Q: What does r²SCAN-D4//ωB97X-D3(BJ) give for the gas-phase dissociative ionization e⁻ + SbO(OH) → SbO⁺ + OH + 2 e⁻ (remark: not checked against measurements)?
A: The 0 K thermochemical threshold energy is 11.84 eV.

Q: What does r²SCAN-D4//ωB97X-D3(BJ) give for the gas-phase dissociative electron attachment e⁻ + CoOBr → CoO + Br⁻ (remark: not checked against measurements)?
A: The 0 K thermochemical threshold energy is 0.37 eV.

Task: estimate the r²SCAN-D4//ωB97X-D3(BJ) result for O⁻ formation from gaseous SeOF3 by electron-induced ion-pair dissociation, leaving SeF3⁺ (remark: not checked against measurements).
Answer: 0 K thermochemical threshold energy 10.31 eV

Task: estimate the CCSD(T)//ωB97X-D3(BJ) result for the gas-phase dissociative ionization e⁻ + C2HCl3 → CCl2⁺ + CHCl + 2 e⁻ (parent molecule: trichloroethylene) (remark: a ground state's spin is unsure; spin-contaminated).
Answer: 0 K thermochemical threshold energy 14.98 eV

Q: What does PBE0-D3(BJ)//ωB97X-D3(BJ) give for the gas-phase dissociative ionization e⁻ + CH2CN → CH2C + N⁺ + 2 e⁻ (parent molecule: cyanomethyl radical) (remark: not checked against measurements)?
A: The 0 K thermochemical threshold energy is 21.39 eV.

Q: What does B2GP-PLYP-D3(BJ)//ωB97X-D3(BJ) give for the gas-phase dissociative ionization e⁻ + HfBr(NMe2)2 → Hf(NMe2)2⁺ + Br + 2 e⁻ (remark: not checked against measurements)?
A: The 0 K thermochemical threshold energy is 10.30 eV.

Task: estimate the B2GP-PLYP-D3(BJ)//ωB97X-D3(BJ) result for Br⁻ formation from gaseous RuBr2(CO)2 by electron-induced ion-pair dissociation, leaving RuBr(CO)2⁺ (remark: not checked against measurements).
Answer: 0 K thermochemical threshold energy 7.97 eV

Q: What does CCSD(T)//ωB97X-D3(BJ) give for the gas-phase ion-pair formation e⁻ + TaH2F2 → TaH2F⁺ + F⁻ + e⁻ (remark: not checked against measurements)?
A: The 0 K thermochemical threshold energy is 11.25 eV.

Q: What does B2GP-PLYP-D3(BJ)//ωB97X-D3(BJ) give for the gas-phase dissociative ionization e⁻ + BCl3(NMe3) → BCl3⁺ + NMe3 + 2 e⁻ (remark: not checked against measurements)?
A: The 0 K thermochemical threshold energy is 12.74 eV.

Q: What does PBE0-D3(BJ)//ωB97X-D3(BJ) give for OH⁻ formation via Ge atom loss upon electron attachment to gas-phase Ge(OH) (remark: not checked against measurements; an atom's spin-orbit lowering may be too small)?
A: The 0 K thermochemical threshold energy is 2.56 eV.

Task: estimate the ωB97M-V//ωB97X-D3(BJ) result for the appearance of La⁺ from gas-phase LaO under electron impact (co-products: O + 2 e⁻) (remark: not checked against measurements; unsure, as CCSD(T) disagrees; an atom's spin-orbit lowering may be too small).
Answer: 0 K thermochemical threshold energy 13.22 eV

Q: What does B2GP-PLYP-D3(BJ)//ωB97X-D3(BJ) give for the gas-phase ion-pair formation e⁻ + ZnEt(OMe) → ZnEt⁺ + OCH3⁻ + e⁻ (remark: not checked against measurements)?
A: The 0 K thermochemical threshold energy is 9.10 eV.

Q: What does r²SCAN-D4//ωB97X-D3(BJ) give for dissociative electron ionisation of an isolated RuOI2 molecule into RuI2⁺, atomic oxygen and 2 outgoing electrons (remark: not checked against measurements; a ground state's spin is unsure)?
A: The 0 K thermochemical threshold energy is 13.27 eV.

Task: estimate the CCSD(T)//ωB97X-D3(BJ) result for the gas-phase ion-pair formation e⁻ + InH2(NEt2) → InH(NEt2)⁺ + H⁻ + e⁻ (remark: not checked against measurements).
Answer: 0 K thermochemical threshold energy 8.34 eV

Task: estimate the r²SCAN-D4//ωB97X-D3(BJ) result for NbO⁻ formation by electron attachment to gas-phase NbO2 with loss of a neutral oxygen atom (remark: not checked against measurements).
Answer: 0 K thermochemical threshold energy 5.77 eV

Task: estimate the PBE0-D3(BJ)//ωB97X-D3(BJ) result for the loss of H⁻ from PH2(SH) on gas-phase electron attachment to leave neutral PH(SH) (remark: not checked against measurements).
Answer: 0 K thermochemical threshold energy 2.46 eV

Task: estimate the B2GP-PLYP-D3(BJ)//ωB97X-D3(BJ) result for the gas-phase ion-pair formation e⁻ + WOF4(OMe2) → WOF4⁻ + Me2O⁺ + e⁻ (remark: not checked against measurements).
Answer: 0 K thermochemical threshold energy 8.51 eV

Task: estimate the CCSD(T)//ωB97X-D3(BJ) result for dissociative electron attachment to gas-phase SiCl3(NH3) giving SiCl2(NH3)⁻ (a weakly bound complex of fragments) + Cl (remark: not checked against measurements).
Answer: 0 K thermochemical threshold energy 1.63 eV

Task: estimate the PBE0-D3(BJ)//ωB97X-D3(BJ) result for CF3S⁻ formation by electron attachment to gas-phase CF3SH with loss of a neutral hydrogen atom (parent molecule: trifluoromethanethiol) (remark: not checked against measurements).
Answer: 0 K thermochemical threshold energy 0.53 eV

Q: What does ωB97M-V//ωB97X-D3(BJ) give for the gas-phase dissociative ionization e⁻ + SeEtCl → SeCl + C2H5⁺ + 2 e⁻ (remark: not checked against measurements)?
A: The 0 K thermochemical threshold energy is 10.56 eV.

Task: estimate the PBE0-D3(BJ)//ωB97X-D3(BJ) result for the AlBr3⁺ + AlBr3 + 2e⁻ product channel of electron collisions with (AlBr3)2 in the gas phase (remark: not checked against measurements).
Answer: 0 K thermochemical threshold energy 11.58 eV

Task: estimate the B2GP-PLYP-D3(BJ)//ωB97X-D3(BJ) result for the gas-phase dissociative electron attachment e⁻ + Te(tBu)2 → Te(tBu) + tBu⁻ (remark: not checked against measurements).
Answer: 0 K thermochemical threshold energy 2.07 eV

Task: estimate the ωB97M-V//ωB97X-D3(BJ) result for the gas-phase ion-pair formation e⁻ + GeH → Ge⁺ + H⁻ + e⁻ (remark: not checked against measurements).
Answer: 0 K thermochemical threshold energy 9.70 eV

Task: estimate the CCSD(T)//ωB97X-D3(BJ) result for H⁻ formation from gaseous AlH2Br by electron-induced ion-pair dissociation, leaving AlHBr⁺ (remark: not checked against measurements).
Answer: 0 K thermochemical threshold energy 10.13 eV